Sn4GeTe5(110) (space group I4), 13.9-Å-thick slab by HSE → mean nearest-neighbour (NN) spacing 2.912 angstrom, film thickness (nucleus to nucleus) 12.36 angstrom, minimum nearest-neighbour distance 2.790 angstrom
BaAgSi (space group P213) by GGA-PBEsol → ΔHf -0.34 eV per atom
Sr4SbBr5 (space group C2/m) by sX-LDA → calculated lowest direct bandgap 1.736 eV
YGeBi(001) (space group Cmcm), 10.4-Å-thick slab by SevenNet-0 (machine-learned potential) → E_surf 0.44 J/m²